Calculated properties

## amorphous SrTiO3, reaction Ti-O + HCl → Ti-Cl + H-O of one molecule with one Ti-O bond, at one 1.78 Å bond picked for a low product, with the attacked Ti bonded to 4 O, and the leaving O to 1 Ti and 3 Sr at angles of 91°, 107° and 148° to the bond, in the product
r2SCAN+rVV10 results
remark: a learned potential made the glass; other bonds change too; the molecule falls apart with no barrier; the attacked bond doesn't fully break
net charge on the attacked Ti by Bader partitioning: 2.15 e
QTAIM charge of the leaving O atom: -1.34 e
atoms-in-molecules (AIM) net charge of the molecule's chlorine: -0.79 e
net Bader charge on the transferring H: 0.63 e